Simulation summary

Pt(111)/Pca2_1-Hf<sub>0.5</sub>Zr<sub>0.5</sub>O<sub>2</sub>(111)/Pt(111) junction in short circuit, 6 cation planes thick, ordered alloy, fcc Pt strained to fit the film, abrupt single-domain model, polarization counted from cubic fluorite, at the interface that the polarization points toward by r2SCAN+rVV10 (remark: not checked against measurements; an electrode reconstructed) => surface density of contacts between the film's O and the electrode's Pt 4.4 per nm², minimum O(film)–Pt(electrode) interatomic distance d<sub>min</sub> 2.06 angstrom, average O(film)–Pt(electrode) contact distance 2.07 angstrom, surface density of contacts between the film's Hf and the electrode's Pt 15.5 per nm², minimum Hf(film)–Pt(electrode) interatomic distance d<sub>min</sub> 2.87 angstrom, average Hf(film)–Pt(electrode) contact distance 3.35 angstrom
H_i defect in amorphous In-Zn oxide, cation ratio In:Zn = 1:3, averaged across sites by HSE06 (relaxed in HSE06) + transition-state theory with r2SCAN prefactors (remark: a learned potential made the glass; not checked against measurements; in r2SCAN it would probably ionise first at some sites; a larger cell would probably lower r2SCAN's barrier at some sites) => common logarithm of the jump frequency in s⁻¹ for the lowest-barrier H migration step among metal cations, charge state -1, at 100 °C 3.8, common logarithm of the jump frequency in s⁻¹ for the lowest-barrier H migration step among metal cations, charge state -1, at 250 °C 6.4, common logarithm of the jump frequency in s⁻¹ for the lowest-barrier H migration step among metal cations, charge state -1, at 400 °C 7.8